DFT results

- CaEr6Ir2Po2 (Imm2), element: F: DFT-r2SCAN abs(ΔV) per F atom added 2.4 Å³
- La5SbSe4 (I4/mmm), element: F: r²SCAN+rVV10 abs(ΔV) per F atom added 5.4 Å³